- dissociation of adsorbed SiH2Cl2 into SiH2Cl* and Cl* on Si-terminated CoSi2(111): harmonic transition-state theory on optB88-vdW//rev-vdW-DF2 (remark: the same calculation in rev-vdW-DF2 missed its lab check on barriers) log10(k1/s⁻¹), forward step, T = 200 °C 3.0, log10(k1/s⁻¹), forward step, T = 300 °C 4.5, log10(k1/s⁻¹), forward step, T = 400 °C 5.6, log₁₀(k_−1/s⁻¹), reverse step, per site with θ = 1 for each reacting adsorbate, T = 300 °C 0.1, log10 of the reactive uptake coefficient per gas-surface collision at T = 300 °C -7.7
- fragmentation of adsorbed SiBr2N(CH3)2 into N(CH3)2 and SiBr2 adspecies on Si-terminated t-MoSi2(112): harmonic transition-state theory on optB88-vdW//rev-vdW-DF2 (remark: the same calculation in rev-vdW-DF2 missed its lab check on barriers) log10(k1/s⁻¹), forward step, T = 200 °C 10.9, log10(k1/s⁻¹), forward step, T = 300 °C 11.3, log10(k1/s⁻¹), forward step, T = 400 °C 11.6, log₁₀(k_−1/s⁻¹), reverse step, per site with θ = 1 for each reacting adsorbate, T = 300 °C 10.3
- on Ru(0001), the step Ru(cyclo-C(CH2)CHCHCHCH)(a) → Ru(a) + cyclo-C(CH2)CHCHCHCH(a): harmonic transition-state theory on RPBE//rev-vdW-DF2 (remark: DFT didn't follow the whole path) log10(k1/s⁻¹), forward step, T = 200 °C 3.7, log10(k1/s⁻¹), forward step, T = 300 °C 5.3, log10(k1/s⁻¹), forward step, T = 400 °C 6.4, log₁₀(k_−1/s⁻¹), reverse step, per site with θ = 1 for each reacting adsorbate, T = 300 °C 4.1
- dissociation of adsorbed MoO2(C2H5)Cl into adsorbed MoO2(C2H4)Cl and H on Mo(110): harmonic transition-state theory on rev-vdW-DF2 (remark: this method missed its lab check on barriers) log10(k1/s⁻¹), forward step, T = 200 °C 6.6, log10(k1/s⁻¹), forward step, T = 300 °C 7.7, log10(k1/s⁻¹), forward step, T = 400 °C 8.4, log₁₀(k_−1/s⁻¹), reverse step, per site with θ = 1 for each reacting adsorbate, T = 300 °C 1.3
- dissociation of adsorbed SiH3N(CH3)2 into SiH2N(CH3)2* and H* on Si-terminated Mo5Si3(110): harmonic transition-state theory on r2SCAN+rVV10//rev-vdW-DF2 (remark: the same calculation in rev-vdW-DF2 missed its lab check on barriers; no saddle was found on the path) log10(k1/s⁻¹), forward step, T = 200 °C 13.0, log10(k1/s⁻¹), forward step, T = 300 °C 13.0, log10(k1/s⁻¹), forward step, T = 400 °C 13.1, log₁₀(k_−1/s⁻¹), reverse step, per site with θ = 1 for each reacting adsorbate, T = 300 °C 7.1, log10 of the reactive uptake coefficient per gas-surface collision at T = 300 °C 0.0
- the reaction Si(CH3)2(OCH(CH2N(CH3)2)(CH3))* → dmap* + Si(CH3)2* on Cu(111), dmap: 1-dimethylamino-2-propoxide: harmonic transition-state theory on r2SCAN+rVV10//rev-vdW-DF2 (remark: the same calculation in rev-vdW-DF2 missed its lab check on barriers) log10(k1/s⁻¹), forward step, T = 200 °C 1.7, log10(k1/s⁻¹), forward step, T = 300 °C 3.7, log10(k1/s⁻¹), forward step, T = 400 °C 5.2, log₁₀(k_−1/s⁻¹), reverse step, per site with θ = 1 for each reacting adsorbate, T = 300 °C 7.7
- CHCHCHCHCH* + O* → CHCHCHCHC* + OH* on Co(0001): harmonic transition-state theory on r2SCAN+rVV10//rev-vdW-DF2 (remark: the same calculation in rev-vdW-DF2 missed its lab check on barriers) base-10 logarithm of the per-site forward rate constant in s⁻¹ at 200 °C and unit coverages 1.2, base-10 logarithm of the per-site forward rate constant in s⁻¹ at 300 °C and unit coverages 3.3, base-10 logarithm of the per-site forward rate constant in s⁻¹ at 400 °C and unit coverages 4.8, log₁₀(k_−1/s⁻¹), reverse step, per site with θ = 1 for each reacting adsorbate, T = 300 °C 5.3
- reaction Ir(EtCp)(chd)* → Ir(cyclo[C(CHCH3)CHCHCHCH])(chd)* + H* on Ir(111), chd: 1,3-cyclohexadiene: harmonic transition-state theory on optB88-vdW//rev-vdW-DF2 (remark: the same calculation in rev-vdW-DF2 missed its lab check on barriers) log10(k1/s⁻¹), forward step, T = 200 °C 6.8, log10(k1/s⁻¹), forward step, T = 300 °C 8.1, log10(k1/s⁻¹), forward step, T = 400 °C 9.0, log₁₀(k_−1/s⁻¹), reverse step, per site with θ = 1 for each reacting adsorbate, T = 300 °C -15.7, log10 of the reactive uptake coefficient per gas-surface collision at T = 300 °C 0.0